* monoclinic Al7BN8 in Cm, point defect Li_i, ordered alloy: r2SCAN with HSE06 band edges (remark: a lower state may be missing; the carriers may be the host's own; such peaks were too low in GaN) emission peak if radiative (hole capture at charge 0) 2.46 eV
* WO3 (amorphous), reaction W-O + HF → W-F + H-O of one molecule with one W-O bond, at a typical W–O–W linkage of 109°, breaking bond 1.93 Å, target W bonded to 6 O, leaving O to 2 W: rev-vdW-DF2 on r2SCAN+rVV10 geometries (remark: the same calculation in r2SCAN+rVV10 missed its lab check on reaction energies; a learned potential made the glass; its cells are open ones, with large voids; the search is unsure in glasses with a metal; the attacked bond doesn't fully break) reaction energy (from the free gas and the empty glass, negative if favourable) -0.21 eV
* Ta(NtBu)(NEt2)3 adsorbed on bare Si0.5Ge0.5(100), with buckled dimers (p(2×2)), molecular adsorption, coverage 0.41 nm⁻²: RPBE-D3//r2SCAN+rVV10 (remark: the same calculation in r2SCAN+rVV10 missed its lab check; partly dissociated, with a bond stretched by over 18%; one random arrangement of the alloy) adsorption energy (negative if bound) -1.89 eV
* La2Si2O7 (amorphous), one Ne atom, at rest in the lowest-energy site of one cell, centered 2.55 Å from the nearest atom of the pristine glass, shortest contact Ne–O 2.59 Å: r2SCAN+rVV10 (remark: a learned potential made the glass) Bader charge of Ne -0.04 e, largest displacement of an atom of the glass 0.10 Å, strain energy of the glass 0.03 eV
* hexagonal V2AlC in P63/mmc, O_i diffusion, highest saddle on the three-dimensional diffusion path, nearest neighbours of O: 6 V, host C displaced from lattice positions: r2SCAN shortest O-V distance 1.94 Å, distance of O from the nearest ideal C site (a vacated one) 0.11 Å
* carbon-doped oxide (SiCOH) with one CH3 for every three Si (amorphous Si30C10O55H30 model), reaction Si-CH3 + H2S → Si-SH + CH4 of one molecule with one Si-CH3 bond, for one representative 1.84 Å Si–C bond, attacked Si coordinated by 3 O and 1 C, leaving C by 3 H and 1 Si, at 107°, 113° and 114° to the breaking bond: r2SCAN+rVV10 (remark: this method missed its lab check on reaction energies; the glass is a bond-switching model) reaction energy (from the free gas and the empty glass, with the by-product removed to the gas, negative if favourable) -0.61 eV
* Al2O3 on 4H-SiC(0001), O atom (bonded to 1 Si at 1.67 Å and 1 Al at 1.77 Å with an angle of 127°; 2.3 Å from the defect's centre; 0.9 Å into the amorphous Al2O3 from the interface at the Si face (0001) of 4H-SiC) at an O vacancy (charge +2; 2.9 Å into the amorphous Al2O3 from the interface at the Si face (0001) of 4H-SiC) in a stack: r2SCAN ΔSCF on HSE06 geometries (remark: atoms' shifts narrowly missed their lab check; one small model of the interface; includes a wider rearrangement of the stack; atoms move off their sites) core-level O 1s binding-energy shift (relative to the same atom without the defect) -0.35 eV
* indium zinc oxide (amorphous, 1 In per 1 Zn), In atom (bonded to 6 O; 3.75 Å from the defect) at an O vacancy holding two H (charge 0; as two H on metals; the missing O was bonded to 2 In and 2 Zn; nearest metals Zn at 2.0 Å, In at 2.1 Å, Zn at 2.5 Å, In at 2.7 Å and In at 3.4 Å): HSE06 on r2SCAN geometries (remark: such values missed their lab check, which had only other elements; a learned potential made the glass; the structure isn't a minimum in HSE06) quadrupole coupling C_Q of ¹¹⁵In 153 MHz